DFT results

amorphous InGaZnO4 of low density (5.53 g/cm³), Zn atom (bonded to 4 O at 1.97 to 2.10 Å), defect-free, quenched sample 8; r2SCAN with semicore states (remark: such values missed their lab check; a learned potential made the glass); ⁶⁷Zn quadrupolar coupling constant C_Q: 20.7 MHz